We ran r2SCAN ΔSCF on an O atom (neighbours Ga at 1.94 Å (which has 4 O), Zn at 1.98 Å (5 O), In at 2.16 Å (6 O), In at 2.17 Å (6 O); 2.43 Å from the defect) at interstitial H (charge -1; as H on metal; nearest metals Ga at 1.6 Å, Zn at 1.8 Å, Ga at 2.9 Å, In at 3.0 Å and Ga at 3.2 Å) in InGaZnO4 (amorphous) (remark: not checked against measurements; a learned potential made the glass; usually not the lowest form at this charge; without the cell's charged background, about 0.2 eV higher per unit of positive charge) and found that its O 1s binding energy relative to the average for oxygen in the defect-free film is -0.11 eV.